First-principles data

We ran DFT-HSE06 on the O_i-Au_Si complex in silicon (total spin moment of 1 μB in the 0 charge state and 0 μB in the -1 charge state) (remark: such barriers missed their lab check, and real ones can be far lower) and found that its Eb,n (classical, CC diagram, q = 0 before capture) is 0.22 eV, its Marcus barrier for electron capture in charge state 0 is 0.18 eV and its Marcus activation energy for hole capture by the defect in charge state -1 is 0.65 eV.

We ran DFT-r2SCAN on an O atom (bonded to 3 Ga; 2.66 Å from the defect) at an O vacancy holding one H (charge -1; as H on metal; the missing O was bonded to 3 Ga; nearest metals Ga at 1.9 Å, Ga at 2.0 Å, Ga at 2.2 Å, Ga at 3.0 Å and Ga at 3.2 Å) in Ga2O3 with an amorphous structure (remark: such values missed their lab check; a learned potential made the glass; metals trap two of the electrons) and found that its ¹⁷O quadrupolar coupling constant C_Q is 6.36 MHz and its quadrupolar asymmetry parameter ηQ is 0.20.